Relaxed structures from a DFT study of these cases:
- H2 adsorbed on methylated amorphous SiO2 (a model of SiOCH), with 2.8 Si-CH3 and 1.4 OH per nm², carrying the product of O-H* + Mo(C6H6)2 → O-Mo(C6H6)(C6H6·H)*
- the reaction Mo(C6H6)(C6H6·H)* + H2 → Mo(C6H6·H)(H2)* + C6H6 (with the co-reactant's H-H bond parted) on methylated amorphous SiO2 (a model of SiOCH), with 2.8 Si-CH3 and 1.4 OH per nm², carrying the product of O-H* + Mo(C6H6)2 → O-Mo(C6H6)(C6H6·H)*
- the reaction Mo(C6H6)(C6H6·H)* + H2 → MoH(C6H6)* + C6H6·H2 on methylated amorphous SiO2 (a model of SiOCH), with 2.8 Si-CH3 and 1.4 OH per nm², carrying the product of O-H* + Mo(C6H6)2 → O-Mo(C6H6)(C6H6·H)*

They can include metastable forms and reference structures, such as a clean host or a free molecule. Learned potentials proposed many of the starting structures, and made any amorphous part.

A slab (C16H34MoO56Si29), relaxed in r2SCAN+rVV10 with the first 34 atoms held:
136
Lattice="12.0481 0 0 -0.1842 12.0409 0 0 0 30" pbc="T T F"
H 6.495 8.504 6
H 1.397 2.37 6.221
H 5.891 4.253 6.189
H 11.44 11.547 6.236
O 0.269 11.59 6.618
O 0.771 2.226 6.933
O 8.161 3.645 7.092
H 10.634 4.226 7.212
Si 6.606 3.958 7.436
Si 6.571 8.685 7.449
Si 0.771 0.764 7.654
O 7.192 10.182 7.744
H 2.94 4.14 7.884
Si 9.444 3.98 8.027
O 5.941 2.668 8.148
O 7.549 7.546 8.092
O 5.076 8.57 8.086
O 2.237 0.405 8.21
O 6.488 5.182 8.481
O 9.145 0.083 8.704
O 11.695 0.874 8.784
O 9.067 5.368 8.81
O 3.884 10.753 8.875
O 9.703 2.679 8.951
Si 7.654 6.183 8.968
Si 7.948 10.878 9
Si 3.326 0.06 9.346
Si 10.2 1.178 9.301
Si 4.285 9.267 9.312
O 8.806 9.659 9.647
O 2.968 8.441 9.835
O 6.863 11.426 10.101
O 5.329 9.28 10.562
O 2.308 11.819 10.685
Si 3.012 4.295 9.332
O 3 5.891 9.463
O 4.473 1.165 9.665
Si 5.369 2.517 9.671
O 4.383 3.747 9.989
O 1.804 3.595 10.16
O 7.307 6.465 10.514
Si 2.847 7.02 10.575
O 6.542 2.642 10.806
O 10.324 1.085 10.906
Si 9.197 9.491 11.218
O 1.408 6.79 11.293
O 10.666 10.05 11.504
O 11.729 3.244 11.553
O 4.138 7.021 11.572
Si 1.297 3.309 11.675
O 9.023 7.973 11.719
Si 7.084 11.471 11.714
O 9.049 3.145 11.899
Si 7.681 7.092 11.947
Si 4.974 8.387 11.909
O 7.922 0.851 12.047
Si 10.474 2.309 11.959
Si 7.577 2.416 12.04
Si 2.002 0.293 12.126
O 8.156 10.346 12.1
O 1.979 1.927 12.228
O 0.315 11.84 12.34
O 6.411 7.956 12.514
O 1.68 4.572 12.655
O 5.848 11.28 12.741
Si 1.156 6.12 12.755
Si 11.419 10.63 12.813
O 3.983 9.225 12.868
O 8.007 5.961 13.027
O 2.745 11.596 13.237
O 0.27 9.367 13.292
O 10.787 1.81 13.446
O 11.695 6.129 13.364
O 7.046 2.76 13.534
O 1.925 7.174 13.744
H 9.224 3.884 13.754
Si 3.359 10.264 13.94
O 10.417 11.255 13.927
Si 1.13 8.485 14.339
Si 5.954 11.254 14.405
Si 10.346 0.725 14.59
O 9.177 4.292 14.63
Si 8.498 5.776 14.568
H 7.043 9.114 14.594
H 8.258 10.379 14.743
O 8.745 0.993 14.757
O 6.204 0.727 14.945
Si 7.374 1.854 14.894
Si 11.286 6.496 14.933
O 9.698 6.829 14.95
O 2.269 9.497 14.881
O 4.519 10.71 14.947
C 7.244 10.099 15.018
H 2.259 0.416 15.194
H 6.225 5.467 15.419
O 0.06 7.862 15.386
H 1.078 2.536 15.614
C 7.093 6.057 15.717
H 6.81 7.111 15.686
H 11.355 4.203 15.831
O 11.095 0.928 15.946
H 0.84 5.073 16.091
C 11.799 5.164 16.093
H 7.171 10.025 16.105
C 2.077 0.736 16.206
H 10.65 9.861 16.156
C 1.476 1.988 16.459
C 7.268 2.754 16.492
H 6.367 3.364 16.555
H 8.14 3.373 16.683
H 7.347 5.81 16.749
H 4.378 8.602 16.705
H 8.959 11.55 16.782
H 11.492 5.423 17.11
C 10.679 10.337 17.128
H 2.799 11.027 17.13
H 4.545 8.038 17.161
H 7.2 1.99 17.27
C 2.286 11.963 17.304
Mo 0.264 0.325 17.536
C 9.467 11.075 17.62
H 0.473 9.384 17.656
C 1.122 2.41 17.756
H 0.602 3.341 17.922
C 11.743 10.074 17.96
H 8.73 10.39 18.077
C 10.136 0.091 18.567
C 2.313 0.437 18.614
H 9.537 0.982 18.714
C 1.533 1.595 18.856
C -0.154 10.814 19.175
H 2.425 11.863 19.455
C 10.97 11.856 19.47
H 1.336 1.917 19.87
H 0.637 10.567 19.867
H 11.326 0.443 20.335

A slab (C16H34MoO56Si29), relaxed in r2SCAN+rVV10 with the first 34 atoms held:
136
Lattice="12.0481 0 0 -0.1842 12.0409 0 0 0 30" pbc="T T F"
H 6.495 8.504 6
H 1.397 2.37 6.221
H 5.891 4.253 6.189
H 11.44 11.547 6.236
O 0.269 11.59 6.618
O 0.771 2.226 6.933
O 8.161 3.645 7.092
H 10.634 4.226 7.212
Si 6.606 3.958 7.436
Si 6.571 8.685 7.449
Si 0.771 0.764 7.654
O 7.192 10.182 7.744
H 2.94 4.14 7.884
Si 9.444 3.98 8.027
O 5.941 2.668 8.148
O 7.549 7.546 8.092
O 5.076 8.57 8.086
O 2.237 0.405 8.21
O 6.488 5.182 8.481
O 9.145 0.083 8.704
O 11.695 0.874 8.784
O 9.067 5.368 8.81
O 3.884 10.753 8.875
O 9.703 2.679 8.951
Si 7.654 6.183 8.968
Si 7.948 10.878 9
Si 3.326 0.06 9.346
Si 10.2 1.178 9.301
Si 4.285 9.267 9.312
O 8.806 9.659 9.647
O 2.968 8.441 9.835
O 6.863 11.426 10.101
O 5.329 9.28 10.562
O 2.308 11.819 10.685
Si 3.012 4.295 9.332
O 3 5.891 9.462
O 4.472 1.166 9.665
Si 5.369 2.517 9.671
O 4.383 3.748 9.989
O 1.804 3.595 10.161
O 7.308 6.464 10.515
Si 2.847 7.02 10.575
O 6.542 2.642 10.805
O 10.324 1.086 10.906
Si 9.197 9.492 11.218
O 1.407 6.79 11.293
O 10.665 10.052 11.504
O 11.73 3.244 11.551
O 4.138 7.021 11.572
Si 1.297 3.309 11.675
O 9.023 7.973 11.72
Si 7.083 11.472 11.714
O 9.049 3.146 11.898
Si 7.682 7.091 11.947
Si 4.974 8.387 11.909
O 7.922 0.851 12.046
Si 10.474 2.31 11.958
Si 7.578 2.417 12.039
Si 2.003 0.293 12.127
O 8.155 10.346 12.1
O 1.979 1.927 12.228
O 0.315 11.84 12.34
O 6.411 7.955 12.514
O 1.679 4.572 12.655
O 5.847 11.282 12.74
Si 1.154 6.12 12.755
Si 11.419 10.631 12.813
O 3.983 9.225 12.869
O 8.008 5.962 13.029
O 2.745 11.594 13.237
O 0.269 9.368 13.292
O 10.788 1.811 13.445
O 11.694 6.13 13.363
O 7.046 2.761 13.534
O 1.924 7.174 13.743
H 9.226 3.883 13.755
Si 3.36 10.262 13.942
O 10.418 11.257 13.928
Si 1.129 8.486 14.339
Si 5.953 11.255 14.404
Si 10.345 0.727 14.589
O 9.178 4.291 14.631
Si 8.499 5.775 14.57
H 7.045 9.116 14.585
H 8.258 10.381 14.742
O 8.744 0.995 14.756
O 6.204 0.729 14.945
Si 7.374 1.856 14.894
Si 11.288 6.495 14.934
O 2.268 9.496 14.881
O 4.52 10.711 14.948
O 9.699 6.827 14.953
C 7.244 10.1 15.014
H 2.242 0.377 15.198
H 6.23 5.458 15.425
O 0.059 7.863 15.386
H 1.098 2.522 15.601
C 7.095 6.052 15.721
H 6.808 7.105 15.69
H 11.357 4.204 15.842
O 11.093 0.935 15.945
H 0.849 5.069 16.072
C 11.808 5.165 16.091
H 7.169 10.022 16.101
C 2.069 0.71 16.207
H 10.673 9.858 16.17
C 1.487 1.973 16.451
C 7.267 2.755 16.492
H 6.362 3.36 16.558
H 8.136 3.378 16.683
H 7.353 5.807 16.751
H 8.959 11.539 16.762
H 11.518 5.431 17.111
C 10.686 10.344 17.138
H 2.78 11.003 17.144
H 7.205 1.99 17.27
C 2.274 11.944 17.313
Mo 0.255 0.327 17.537
C 9.46 11.072 17.609
C 1.141 2.41 17.743
H 0.467 9.389 17.711
H 0.64 3.352 17.902
C 11.734 10.086 17.992
H 8.722 10.385 18.061
C 10.106 0.098 18.556
C 2.305 0.428 18.618
H 9.496 0.984 18.686
H 10.402 3.196 18.688
C 1.535 1.595 18.851
H 10.078 3.692 19.14
C 11.868 10.842 19.198
H 2.413 11.86 19.464
C 10.935 11.887 19.467
H 1.335 1.924 19.862
H 0.601 10.608 19.904
H 11.283 0.492 20.321

A slab (C16H32MoO56Si29), relaxed in r2SCAN+rVV10 with the first 34 atoms held:
134
Lattice="12.0481 0 0 -0.1842 12.0409 0 0 0 30" pbc="T T F"
H 6.495 8.504 6
H 1.397 2.37 6.221
H 5.891 4.253 6.189
H 11.44 11.547 6.236
O 0.269 11.59 6.618
O 0.771 2.226 6.933
O 8.161 3.645 7.092
H 10.634 4.226 7.212
Si 6.606 3.958 7.436
Si 6.571 8.685 7.449
Si 0.771 0.764 7.654
O 7.192 10.182 7.744
H 2.94 4.14 7.884
Si 9.444 3.98 8.027
O 5.941 2.668 8.148
O 7.549 7.546 8.092
O 5.076 8.57 8.086
O 2.237 0.405 8.21
O 6.488 5.182 8.481
O 9.145 0.083 8.704
O 11.695 0.874 8.784
O 9.067 5.368 8.81
O 3.884 10.753 8.875
O 9.703 2.679 8.951
Si 7.654 6.183 8.968
Si 7.948 10.878 9
Si 3.326 0.06 9.346
Si 10.2 1.178 9.301
Si 4.285 9.267 9.312
O 8.806 9.659 9.647
O 2.968 8.441 9.835
O 6.863 11.426 10.101
O 5.329 9.28 10.562
O 2.308 11.819 10.685
Si 3.02 4.298 9.334
O 3.009 5.893 9.477
O 4.473 1.165 9.664
Si 5.374 2.513 9.676
O 4.391 3.747 9.99
O 1.811 3.601 10.162
O 7.293 6.467 10.511
Si 2.844 7.026 10.586
O 6.533 2.62 10.832
O 10.323 1.079 10.9
Si 9.195 9.476 11.214
O 1.406 6.792 11.306
O 11.726 3.252 11.535
O 10.674 10.018 11.477
O 4.127 7.038 11.592
Si 1.293 3.316 11.672
O 9.012 7.96 11.718
Si 7.093 11.469 11.714
Si 10.471 2.316 11.936
O 9.049 3.151 11.869
Si 7.664 7.089 11.946
Si 4.967 8.404 11.918
Si 1.992 0.3 12.122
O 7.946 0.84 12.066
Si 7.592 2.406 12.053
O 8.161 10.338 12.096
O 1.97 1.934 12.226
O 0.301 11.846 12.303
O 6.404 7.965 12.518
O 1.669 4.572 12.662
O 5.855 11.288 12.741
Si 1.15 6.122 12.769
Si 11.436 10.611 12.772
O 3.983 9.258 12.873
O 7.973 5.946 13.019
O 0.328 9.374 13.231
O 2.718 11.622 13.258
O 10.774 1.8 13.413
O 11.689 6.132 13.376
O 7.121 2.739 13.571
H 9.252 3.901 13.77
O 1.924 7.169 13.762
O 10.419 11.219 13.884
Si 3.35 10.29 13.951
Si 1.138 8.501 14.326
Si 5.967 11.252 14.405
Si 10.412 0.687 14.551
O 9.205 4.326 14.637
Si 8.484 5.791 14.558
H 7.033 9.088 14.625
H 8.249 10.358 14.703
O 8.849 0.996 14.877
Si 7.454 1.839 14.937
Si 11.25 6.55 14.926
O 9.661 6.881 14.903
O 2.271 9.506 14.887
O 4.514 10.757 14.946
O 6.284 0.713 14.963
C 7.243 10.085 15.013
H 2.649 1.071 15.192
O 0.023 7.922 15.347
H 6.234 5.42 15.442
H 1.315 3.049 15.712
C 7.085 6.042 15.721
H 6.767 7.086 15.68
O 11.383 0.871 15.781
H 11.367 4.282 15.899
H 7.2 10.051 16.104
C 2.46 1.312 16.232
C 11.727 5.275 16.162
H 0.766 5.258 16.267
C 1.689 2.447 16.529
C 7.306 2.756 16.521
H 6.375 3.321 16.577
H 9.469 10.195 16.561
H 8.145 3.422 16.702
H 7.36 5.818 16.752
H 11.877 9.846 16.831
H 3.236 11.533 16.97
H 11.31 5.549 17.134
C 2.811 0.348 17.222
Mo 0.596 0.572 17.306
H 7.283 2.002 17.311
C 9.969 10.753 17.344
C 11.416 10.606 17.451
C 1.214 2.668 17.85
H 0.63 3.542 18.1
H 8.201 11.653 18.077
C 9.278 11.554 18.162
C 2.534 0.701 18.575
C 0.01 10.962 18.675
C 1.756 1.83 18.873
H 9.974 1.396 19.041
H 0.852 10.421 19.089
C 10.164 0.326 19.205
C 11.658 0.062 19.299
H 2.825 0.028 19.37
H 1.468 2.015 19.899
H 9.725 0.117 20.194
H 0.06 0.41 20.22

A slab (C10H26MoO56Si29), relaxed in r2SCAN+rVV10 with the first 34 atoms held:
122
Lattice="12.0481 0 0 -0.1842 12.0409 0 0 0 30" pbc="T T F"
H 6.495 8.504 6
H 1.397 2.37 6.221
H 5.891 4.253 6.189
H 11.44 11.547 6.236
O 0.269 11.59 6.618
O 0.771 2.226 6.933
O 8.161 3.645 7.092
H 10.634 4.226 7.212
Si 6.606 3.958 7.436
Si 6.571 8.685 7.449
Si 0.771 0.764 7.654
O 7.192 10.182 7.744
H 2.94 4.14 7.884
Si 9.444 3.98 8.027
O 5.941 2.668 8.148
O 7.549 7.546 8.092
O 5.076 8.57 8.086
O 2.237 0.405 8.21
O 6.488 5.182 8.481
O 9.145 0.083 8.704
O 11.695 0.874 8.784
O 9.067 5.368 8.81
O 3.884 10.753 8.875
O 9.703 2.679 8.951
Si 7.654 6.183 8.968
Si 7.948 10.878 9
Si 3.326 0.06 9.346
Si 10.2 1.178 9.301
Si 4.285 9.267 9.312
O 8.806 9.659 9.647
O 2.968 8.441 9.835
O 6.863 11.426 10.101
O 5.329 9.28 10.562
O 2.308 11.819 10.685
Si 3.011 4.3 9.331
O 3.009 5.895 9.463
O 4.474 1.163 9.661
Si 5.364 2.516 9.669
O 4.379 3.745 9.99
O 1.797 3.611 10.159
O 7.307 6.465 10.515
Si 2.851 7.022 10.578
O 6.534 2.631 10.809
O 10.32 1.086 10.905
Si 9.205 9.483 11.213
O 1.412 6.793 11.294
O 10.681 10.033 11.483
O 11.73 3.25 11.554
O 4.142 7.025 11.576
Si 1.301 3.315 11.676
O 9.022 7.969 11.72
Si 7.092 11.466 11.713
Si 10.464 2.329 11.932
O 9.039 3.156 11.868
Si 7.679 7.09 11.95
Si 4.974 8.394 11.914
Si 7.576 2.416 12.035
Si 2.009 0.298 12.134
O 7.924 0.849 12.066
O 8.178 10.353 12.096
O 1.988 1.934 12.21
O 0.313 11.846 12.32
O 6.413 7.962 12.517
O 1.678 4.577 12.657
O 5.861 11.255 12.739
Si 1.15 6.126 12.756
Si 11.439 10.62 12.784
O 3.981 9.23 12.872
O 8.002 5.953 13.026
O 2.757 11.602 13.236
O 11.684 6.142 13.347
O 0.289 9.372 13.278
O 10.739 1.82 13.427
O 7.069 2.764 13.538
H 9.234 3.881 13.769
O 1.918 7.171 13.753
Si 3.353 10.269 13.947
O 10.402 11.245 13.882
Si 1.128 8.489 14.347
Si 5.962 11.242 14.402
Si 10.302 0.695 14.504
O 9.17 4.284 14.645
Si 8.491 5.771 14.57
H 7.054 9.114 14.72
H 8.274 10.379 14.719
O 8.75 0.995 14.832
O 6.2 0.729 14.911
Si 7.362 1.86 14.903
Si 11.281 6.504 14.922
O 9.689 6.822 14.946
O 2.272 9.492 14.884
O 4.528 10.707 14.945
H 1.372 0.873 15.009
C 7.27 10.131 15.052
H 6.224 5.435 15.421
O 0.036 7.877 15.373
H 3.644 1.165 15.484
H 11.537 4.174 15.704
C 7.08 6.044 15.713
H 6.777 7.092 15.668
O 11.143 0.86 15.875
H 2.667 3.398 15.987
H 0.868 5.198 16.144
C 11.828 5.163 16.057
H 7.244 10.149 16.144
C 3.099 1.308 16.407
C 7.207 2.759 16.494
H 6.276 3.326 16.542
Mo 0.811 1.137 16.599
C 2.503 2.569 16.66
H 8.044 3.421 16.694
H 7.334 5.816 16.749
H 2.902 11.227 16.867
H 11.41 5.311 17.056
C 2.737 0.165 17.158
H 7.163 1.998 17.277
C 1.69 2.731 17.824
H 1.248 3.689 18.052
C 1.917 0.323 18.316
C 1.522 1.63 18.709
H 1.465 11.504 18.913
H 0.796 1.727 19.51

A slab (C16H34MoO56Si29), relaxed in r2SCAN+rVV10 with the first 34 atoms held:
136
Lattice="12.0481 0 0 -0.1842 12.0409 0 0 0 30" pbc="T T F"
H 6.495 8.504 6
H 1.397 2.37 6.221
H 5.891 4.253 6.189
H 11.44 11.547 6.236
O 0.269 11.59 6.618
O 0.771 2.226 6.933
O 8.161 3.645 7.092
H 10.634 4.226 7.212
Si 6.606 3.958 7.436
Si 6.571 8.685 7.449
Si 0.771 0.764 7.654
O 7.192 10.182 7.744
H 2.94 4.14 7.884
Si 9.444 3.98 8.027
O 5.941 2.668 8.148
O 7.549 7.546 8.092
O 5.076 8.57 8.086
O 2.237 0.405 8.21
O 6.488 5.182 8.481
O 9.145 0.083 8.704
O 11.695 0.874 8.784
O 9.067 5.368 8.81
O 3.884 10.753 8.875
O 9.703 2.679 8.951
Si 7.654 6.183 8.968
Si 7.948 10.878 9
Si 3.326 0.06 9.346
Si 10.2 1.178 9.301
Si 4.285 9.267 9.312
O 8.806 9.659 9.647
O 2.968 8.441 9.835
O 6.863 11.426 10.101
O 5.329 9.28 10.562
O 2.308 11.819 10.685
Si 3.012 4.295 9.332
O 3.001 5.891 9.461
O 4.472 1.165 9.665
Si 5.369 2.517 9.671
O 4.383 3.747 9.989
O 1.804 3.596 10.161
O 7.308 6.465 10.515
Si 2.847 7.02 10.574
O 6.542 2.641 10.804
O 10.323 1.085 10.906
Si 9.196 9.492 11.218
O 1.407 6.789 11.29
O 10.664 10.054 11.505
O 11.73 3.243 11.551
O 4.138 7.021 11.571
Si 1.297 3.309 11.675
O 9.023 7.973 11.72
Si 7.083 11.471 11.714
O 9.049 3.145 11.898
Si 7.682 7.091 11.947
Si 4.974 8.387 11.909
O 7.921 0.851 12.049
Si 10.473 2.31 11.959
Si 7.577 2.417 12.039
Si 2.003 0.293 12.127
O 8.154 10.345 12.1
O 1.98 1.928 12.228
O 0.315 11.843 12.341
O 6.411 7.955 12.514
O 1.678 4.572 12.654
O 5.846 11.28 12.739
Si 1.153 6.121 12.752
Si 11.417 10.634 12.814
O 3.982 9.224 12.868
O 8.008 5.961 13.028
O 2.745 11.594 13.237
O 0.267 9.371 13.293
O 10.786 1.813 13.447
O 11.692 6.132 13.359
O 7.044 2.763 13.532
O 1.922 7.176 13.74
H 9.225 3.881 13.757
Si 3.36 10.262 13.942
O 10.416 11.261 13.928
Si 1.128 8.487 14.337
Si 5.953 11.254 14.403
Si 10.343 0.73 14.592
O 9.177 4.291 14.632
Si 8.499 5.775 14.569
H 7.051 9.118 14.588
H 8.26 10.387 14.743
O 8.743 1.002 14.762
O 6.202 0.728 14.941
Si 7.369 1.858 14.893
Si 11.287 6.496 14.931
O 2.267 9.495 14.881
O 4.52 10.71 14.947
O 9.698 6.827 14.952
C 7.246 10.103 15.015
H 2.26 0.408 15.187
H 6.231 5.452 15.428
O 0.058 7.863 15.383
H 1.085 2.534 15.602
C 7.094 6.053 15.719
H 6.8 7.104 15.679
H 11.355 4.206 15.843
O 11.091 0.935 15.95
H 0.851 5.066 16.061
C 11.81 5.166 16.086
H 10.675 9.866 16.144
H 7.172 10.027 16.102
C 2.08 0.733 16.198
C 1.482 1.986 16.448
C 7.245 2.76 16.488
H 6.321 3.334 16.554
H 8.093 3.412 16.674
H 7.353 5.817 16.752
H 8.967 11.535 16.781
H 11.528 5.435 17.107
C 10.701 10.337 17.118
H 2.811 11.033 17.128
H 7.212 1.997 17.271
C 2.294 11.967 17.3
Mo 0.27 0.324 17.528
H 0.493 9.381 17.648
C 9.48 11.057 17.615
C 1.129 2.412 17.743
H 0.614 3.345 17.907
C 11.763 10.071 17.952
H 8.75 10.361 18.066
H 10.267 3.24 18.446
C 10.137 0.069 18.571
C 2.321 0.443 18.609
H 9.526 0.951 18.726
C 1.537 1.599 18.847
H 9.924 3.742 18.877
C -0.136 10.81 19.166
C 10.98 11.847 19.464
H 2.437 11.875 19.452
H 1.334 1.922 19.859
H 0.658 10.569 19.856
H 11.34 0.441 20.324

A slab (C16H34MoO56Si29), relaxed in r2SCAN+rVV10 with the first 34 atoms held:
136
Lattice="12.0481 0 0 -0.1842 12.0409 0 0 0 30" pbc="T T F"
H 6.495 8.504 6
H 1.397 2.37 6.221
H 5.891 4.253 6.189
H 11.44 11.547 6.236
O 0.269 11.59 6.618
O 0.771 2.226 6.933
O 8.161 3.645 7.092
H 10.634 4.226 7.212
Si 6.606 3.958 7.436
Si 6.571 8.685 7.449
Si 0.771 0.764 7.654
O 7.192 10.182 7.744
H 2.94 4.14 7.884
Si 9.444 3.98 8.027
O 5.941 2.668 8.148
O 7.549 7.546 8.092
O 5.076 8.57 8.086
O 2.237 0.405 8.21
O 6.488 5.182 8.481
O 9.145 0.083 8.704
O 11.695 0.874 8.784
O 9.067 5.368 8.81
O 3.884 10.753 8.875
O 9.703 2.679 8.951
Si 7.654 6.183 8.968
Si 7.948 10.878 9
Si 3.326 0.06 9.346
Si 10.2 1.178 9.301
Si 4.285 9.267 9.312
O 8.806 9.659 9.647
O 2.968 8.441 9.835
O 6.863 11.426 10.101
O 5.329 9.28 10.562
O 2.308 11.819 10.685
Si 3.011 4.295 9.328
O 3.015 5.893 9.444
O 4.468 1.164 9.659
Si 5.362 2.515 9.665
O 4.376 3.743 9.989
O 1.797 3.613 10.162
O 7.318 6.455 10.52
Si 2.855 7.016 10.56
O 6.532 2.622 10.788
O 10.327 1.1 10.909
Si 9.184 9.493 11.223
O 1.407 6.788 11.258
O 11.715 3.266 11.543
O 10.643 10.075 11.524
O 4.14 7.014 11.564
Si 1.279 3.319 11.67
O 9.022 7.974 11.733
Si 7.076 11.482 11.713
O 9.017 3.159 11.809
Si 10.437 2.355 11.946
Si 4.983 8.375 11.905
Si 7.573 2.434 12.02
Si 7.696 7.066 11.957
Si 1.995 0.3 12.122
O 7.909 0.857 12.08
O 8.135 10.343 12.101
O 1.968 1.936 12.223
O 0.306 11.859 12.353
O 6.414 7.923 12.518
O 1.657 4.585 12.656
Si 1.138 6.137 12.72
O 5.826 11.272 12.719
Si 11.381 10.675 12.83
O 3.99 9.21 12.869
O 8.046 5.927 13.031
O 2.74 11.588 13.226
O 11.667 6.176 13.304
O 0.215 9.41 13.34
O 10.756 1.861 13.438
O 6.995 2.797 13.491
O 1.896 7.199 13.711
Si 3.361 10.257 13.929
O 10.373 11.324 13.932
Si 1.108 8.503 14.332
Si 5.944 11.263 14.379
H 7.102 9.154 14.541
Si 10.311 0.799 14.59
Si 8.471 5.765 14.588
O 9.065 4.243 14.719
H 8.265 10.455 14.748
O 8.724 1.118 14.83
O 6.189 0.739 14.895
Si 7.308 1.92 14.858
Si 11.295 6.494 14.886
O 2.264 9.495 14.871
O 4.519 10.708 14.937
O 9.703 6.781 14.975
C 7.255 10.134 14.995
H 2.276 0.353 15.172
H 6.182 5.511 15.409
O 0.053 7.85 15.382
H 9.509 4.001 15.536
H 6.72 7.189 15.501
H 1.148 2.502 15.571
H 11.606 4.133 15.578
C 7.027 6.153 15.661
O 11.081 1 15.946
C 11.888 5.116 15.957
H 0.932 5.15 16.001
H 10.636 9.924 16.077
H 7.161 10.032 16.078
C 2.088 0.679 16.18
C 1.52 1.946 16.424
C 6.956 2.814 16.434
H 5.916 3.147 16.413
H 7.585 3.662 16.676
H 7.25 6.033 16.723
H 8.947 11.591 16.771
H 11.516 5.223 16.978
C 10.674 10.371 17.063
H 2.767 10.961 17.122
H 7.039 2.078 17.239
H 10.133 2.755 17.222
C 2.277 11.91 17.289
Mo 0.266 0.313 17.504
H 9.792 3.324 17.571
H 0.453 9.368 17.561
C 9.46 11.083 17.587
C 1.17 2.384 17.717
H 0.666 3.325 17.874
C 11.737 10.065 17.884
H 8.725 10.38 18.019
C 10.127 0.06 18.576
C 2.312 0.395 18.594
H 9.52 0.936 18.77
C 1.552 1.568 18.826
C -0.148 10.771 19.115
H 2.41 11.823 19.441
C 10.978 11.805 19.447
H 1.36 1.903 19.837
H 0.646 10.505 19.795
H 11.348 0.373 20.324

A slab (C16H32MoO56Si29), relaxed in r2SCAN+rVV10 with the first 34 atoms held:
134
Lattice="12.0481 0 0 -0.1842 12.0409 0 0 0 30" pbc="T T F"
H 6.495 8.504 6
H 1.397 2.37 6.221
H 5.891 4.253 6.189
H 11.44 11.547 6.236
O 0.269 11.59 6.618
O 0.771 2.226 6.933
O 8.161 3.645 7.092
H 10.634 4.226 7.212
Si 6.606 3.958 7.436
Si 6.571 8.685 7.449
Si 0.771 0.764 7.654
O 7.192 10.182 7.744
H 2.94 4.14 7.884
Si 9.444 3.98 8.027
O 5.941 2.668 8.148
O 7.549 7.546 8.092
O 5.076 8.57 8.086
O 2.237 0.405 8.21
O 6.488 5.182 8.481
O 9.145 0.083 8.704
O 11.695 0.874 8.784
O 9.067 5.368 8.81
O 3.884 10.753 8.875
O 9.703 2.679 8.951
Si 7.654 6.183 8.968
Si 7.948 10.878 9
Si 3.326 0.06 9.346
Si 10.2 1.178 9.301
Si 4.285 9.267 9.312
O 8.806 9.659 9.647
O 2.968 8.441 9.835
O 6.863 11.426 10.101
O 5.329 9.28 10.562
O 2.308 11.819 10.685
Si 3.011 4.295 9.332
O 2.996 5.891 9.463
O 4.472 1.166 9.665
Si 5.368 2.518 9.671
O 4.382 3.748 9.988
O 1.804 3.594 10.161
O 7.308 6.465 10.515
Si 2.846 7.021 10.576
O 6.542 2.644 10.804
O 10.324 1.086 10.906
Si 9.198 9.492 11.218
O 1.408 6.791 11.296
O 10.666 10.052 11.504
O 11.729 3.244 11.552
O 4.139 7.021 11.571
Si 1.297 3.309 11.676
O 9.023 7.974 11.719
Si 7.083 11.472 11.714
O 9.049 3.146 11.899
Si 7.683 7.092 11.947
Si 4.974 8.387 11.909
O 7.921 0.852 12.045
Si 10.474 2.31 11.959
Si 7.577 2.417 12.039
Si 2.004 0.292 12.128
O 8.156 10.347 12.1
O 1.979 1.927 12.229
O 0.317 11.839 12.343
O 6.411 7.955 12.514
O 1.679 4.572 12.655
O 5.848 11.28 12.741
Si 1.154 6.12 12.758
Si 11.419 10.63 12.814
O 3.983 9.224 12.868
O 8.01 5.962 13.028
O 2.748 11.594 13.236
O 0.267 9.365 13.293
O 10.788 1.81 13.445
O 11.694 6.129 13.367
O 7.044 2.762 13.533
O 1.923 7.173 13.748
H 9.225 3.883 13.756
Si 3.361 10.262 13.942
O 10.418 11.256 13.928
Si 1.128 8.486 14.342
Si 5.954 11.254 14.405
Si 10.344 0.726 14.588
O 9.176 4.291 14.632
Si 8.498 5.775 14.57
H 7.053 9.118 14.586
H 8.261 10.387 14.745
O 8.742 0.995 14.751
O 6.203 0.728 14.944
Si 7.372 1.856 14.891
Si 11.287 6.496 14.938
O 2.268 9.497 14.881
O 4.522 10.708 14.947
O 9.698 6.827 14.956
C 7.248 10.102 15.015
H 2.199 0.344 15.197
H 6.226 5.46 15.42
O 0.057 7.865 15.389
H 1.095 2.503 15.626
C 7.092 6.053 15.718
H 6.806 7.107 15.687
H 11.361 4.202 15.839
O 11.086 0.934 15.947
H 0.846 5.073 16.088
C 11.804 5.164 16.096
H 7.172 10.022 16.102
C 2.044 0.671 16.211
H 10.583 9.882 16.193
C 1.481 1.942 16.468
C 7.268 2.753 16.491
H 6.371 3.369 16.555
H 8.144 3.366 16.686
H 7.347 5.807 16.749
H 8.911 11.607 16.785
H 11.504 5.425 17.114
H 2.732 10.942 17.124
C 10.608 10.369 17.161
H 7.193 1.987 17.267
C 2.243 11.889 17.304
Mo 0.229 0.31 17.55
C 9.404 11.133 17.633
H 0.361 9.361 17.734
C 1.151 2.374 17.766
H 0.661 3.321 17.936
C 11.65 10.082 18.015
H 8.651 10.469 18.095
C 10.086 0.153 18.569
C 2.286 0.363 18.616
H 9.508 1.061 18.694
C 1.54 1.542 18.863
C 11.806 10.837 19.218
H 2.385 11.78 19.454
C 10.907 11.911 19.483
H 1.354 1.865 19.878
H 0.535 10.586 19.923
H 11.276 0.513 20.336
